With harmonic transition-state theory on RPBE//rev-vdW-DF2, we obtain for the reaction Ru(dmbd)(CO)3* → Ru(CH3C(CH)C(CH2)CH3)(CO)3* + H* on Ru(0001) precovered with 7.5 O per nm² (1.59 nm² cell, dmbd: 2,3-dimethylbutadiene) (remark: may be too fast, as any rise to the separated fragments isn't counted) a log₁₀ of the reaction probability per gas-surface collision at 300 °C, without blocking by the layer of -20.8. Calculations on the reaction Mo((CH3)3CN)2(N(CH3)2)2* → Mo((CH3)3CN)(N(CH3)2)2* + (CH3)3CN* on Mo(110) precovered with 9.1 H per nm² (1.75 nm² cell) with harmonic transition-state theory on RPBE//rev-vdW-DF2 (remark: may be too fast, as any rise to the separated fragments isn't counted) yield a log₁₀ of the reaction probability per gas-surface collision at 300 °C, without blocking by the layer of -16.9. With harmonic transition-state theory on rev-vdW-DF2, we obtain for the reaction Ir(EtCp)(cod)* → Ir(cyclo[C(CHCH3)CHCHCHCH])(cod)* + H* on Ir(111) precovered with 7.4 O per nm² (1.61 nm² cell, cod: 1,5-cyclooctadiene) (remark: this method missed its lab check on clean surfaces' barriers; may be too fast, as any rise to the separated fragments isn't counted) a log₁₀ of the reaction probability per gas-surface collision at 300 °C, without blocking by the layer of -3.8. Calculations on the decomposition of surface-bound RhCl(PF3)2 to surface-bound Rh(PF3)2 and Cl on Rh(111) with 5.1 coadsorbed H atoms per nm² (1.57 nm² cell) with harmonic transition-state theory on RPBE//rev-vdW-DF2 (remark: may be too fast, as any rise to the separated fragments isn't counted) yield a log₁₀ of the reaction probability per gas-surface collision at 300 °C, without blocking by the layer of 0.0.